Simulation summary

Crystal	Space group	System	Functional	Remark	Result
C6 Ti5 Zr1	P4/mmm, #123	neutral V_C defect (site 3 of 4), 48 atoms per supercell	r2SCAN meta-GGA	-	average outward displacement of the defect's nearest neighbors 0.050 Å; largest displacement of a host atom 0.131 Å
Hg1 Pb2 S6 Sn3	P1, #1	neutral Hg_Pb defect (site 2 of 2), pure-element reservoirs, 36-atom supercell	r2SCAN meta-GGA	doubtful: it includes the strain energy of another functional's geometry	defect formation enthalpy ΔHf 0.89 eV